Computed values

r2SCAN gives an O atom (bonded to 1 In, 1 Ga and 1 Zn; to 1 In, 1 Ga and 2 Zn without the defect; 2.98 Å from the defect) at an O vacancy (charge +2; the missing O was bonded to 1 In, 1 Ga and 1 Zn; nearest metals In at 2.1 Å, Zn at 2.2 Å, Ga at 2.4 Å, Zn at 2.9 Å and Zn at 3.0 Å) in amorphous form of InGaZnO$_{4}$ (remark: not checked against measurements; a learned potential made the glass; without the cell's charged background, about 0.2 eV higher per unit of positive charge; with the core hole its sign may differ) an initial-state O 1s binding-energy shift (relative to its element's mean in the defect-free film) of 0.12 eV and an initial-state O 1s binding-energy shift (relative to the same atom without the defect) of -0.24 eV.